Computed values

The P_{O} defect (3-fold site) in Ag4O4PbSr in C2 (1 in 12) was studied in GGA-PBE, where its unit cell dimension a equals 9.096 Å, its cell length b equals 9.333 Å, its c-axis lattice parameter equals 6.428 Å, its average distance from the dopant site to its 2 nearest neighbors equals 2.319 Å and its relative change in mean atomic volume equals 4.769 %. zinc-blende cadmium monosulfide was studied in GGA-PBEsol, where its unit cell dimension a equals 5.820 Å, its ρ_calc equals 4.868 g/cm3, its ⟨dNN⟩ equals 2.520 Å and its average distance between S and its 4 nearest neighbours equals 2.520 Å. In the lab, it shows a = 5.83 Å (zincblende, 300 K) and a density of 4.82 g/cm³ (cubic). Within GGA-PBE, Al3Rh in P4/mmm is found to have a unit cell dimension a of 2.855 Å, a c-axis lattice parameter of 7.519 Å, a ρ_calc of 4.982 g/cm3, a ⟨dNN⟩ of 2.659 Å and a shortest nearest-neighbor distance of 2.594 Å. Within r2SCAN+D3(BJ), Mo4S4SeTe3 in Pm is found to have a unit cell dimension a of 5.693 Å, a cell length b of 3.314 Å and a c-axis lattice parameter of 13.64 Å. Sr2ZrTiO6 in I4/m was studied in GGA-PBEsol, where its unit cell dimension a equals 5.611 Å, its c-axis lattice parameter equals 8.079 Å, its ρ_calc equals 5.357 g/cm3, its ⟨dNN⟩ equals 2.097 Å and its shortest nearest-neighbor distance equals 1.959 Å. As substituting for S in Li3NbS4 in P-43m (25% As) was studied in r²SCAN, where its unit cell dimension a equals 6.111 Å and its average distance from the dopant site to its 4 nearest neighbors equals 2.724 Å. Nb substituting for Sn (next to 6 Se) in Sn2SSe3 in P-3m1 (8.33% Nb) was studied in r2SCAN+D3(BJ), where its unit cell dimension a equals 3.784 Å, its c-axis lattice parameter equals 24.50 Å, its average distance from the dopant site to its 6 nearest neighbors equals 2.609 Å and its relative change in mean atomic volume equals -0.424 %. The Ta_{Nb} defect in NbS (niobium(II) sulfide) in P-6m2 (12.5% Ta) was studied in r²SCAN, where its unit cell dimension a equals 3.294 Å, its c-axis lattice parameter equals 3.314 Å, its average distance from the dopant site to its 6 nearest neighbors equals 2.515 Å and its relative change in mean atomic volume equals -0.193 %. The Si_{Ga} defect in GaInSeTe in R3m (11.1% Si) was studied in r2SCAN+D3(BJ), where its unit cell dimension a equals 4.050 Å, its c-axis lattice parameter equals 25.26 Å, its average distance from the dopant site to its 4 nearest neighbors equals 2.620 Å and its relative change in mean atomic volume equals -0.392 %. Within GGA-PBEsol, Pb substituting for Hf in HfTi2N3 in I4/mmm (1 in 5) is found to have a unit cell dimension a of 3.095 Å, a c-axis lattice parameter of 13.13 Å, an average distance from the dopant site to its 6 nearest neighbors of 2.352 Å and a relative change in mean atomic volume of 3.579 %. Within GGA-PBE, Al3NO3 in R-3m is found to have a unit cell dimension a of 5.669 Å and a c-axis lattice parameter of 14.09 Å. Within r²SCAN, Al4Ba in I4/mmm is found to have a unit cell dimension a of 4.559 Å and a c-axis lattice parameter of 11.33 Å. As measured, it has a = 4.566 Å (Al4Ba type). Within GGA-PBEsol, Cd4Se3Te in Pmm2 is found to have a unit cell dimension a of 4.370 Å, a cell length b of 8.740 Å, a c-axis lattice parameter of 6.153 Å, a ρ_calc of 5.753 g/cm3, a ⟨dNN⟩ of 2.651 Å and an average distance between Se and its 4 nearest neighbours of 2.640 Å. Within GGA-PBEsol, AlIn5N6 in Cm is found to have a unit cell dimension a of 12.74 Å, a cell length b of 3.455 Å and a c-axis lattice parameter of 8.213 Å. Within GGA-PBEsol, the Si_{Ga} defect in AsGa4N3 in P-43m (1 in 16) is found to have a unit cell dimension a of 4.785 Å, an average distance from the dopant site to its 4 nearest neighbors of 1.918 Å and a relative change in mean atomic volume of -0.889 %. Within GGA-PBE, fluorite ceric oxide is found to have a unit cell dimension a of 5.464 Å. When it is measured, a = 5.411 Å (cerianite).